DFT results

CdSiF6 [No. 148] was studied in r2SCAN (remark: doubtful), where its mh* (harmonic average over directions) equals 2.640 m_e.
Within PET-MAD-S 1.6 (machine-learned potential), TiRuRhAl [No. 216] is found to have an atomic volume of 13.9 Å3/atom.